First-principles data

indium tin phosphide InSnP (I4mm)
functional: GGA-PBEsol
ΔE_f: 0.10 eV atom⁻¹

intermetallic Ta2CrAg (P4/mmm)
functional: MACE-MPA-0 (machine-learned potential)
remark: doubtful: it relaxed to a cell whose proportions differ from the given one's by over 8%
ΔE_f: 0.19 eV atom⁻¹

C16H12N8O2 (P-1)
functional: LDA
remark: doubtful: it includes the strain energy of another functional's geometry
ΔE_f: -0.12 eV atom⁻¹

chromium tantalum zirconium boride CrTa4ZrB6 (P2/m)
functional: MACE-MPA-0 (machine-learned potential)
ΔE_f: -0.47 eV atom⁻¹

intermetallic NiPt2 (Cmmm)
functional: GGA-PBEsol
ΔE_f: -0.06 eV atom⁻¹

LaSiTe3 (P-31m)
functional: rev-vdW-DF2
ΔE_f: -0.75 eV atom⁻¹

C8H6Cl2N2 (Pca21)
functional: rev-vdW-DF2
remark: doubtful: it includes the strain energy of another functional's geometry
ΔE_f: -0.10 eV atom⁻¹

MgY2SiO6 (R-3)
functional: r²SCAN+rVV10
ΔE_f: -3.56 eV atom⁻¹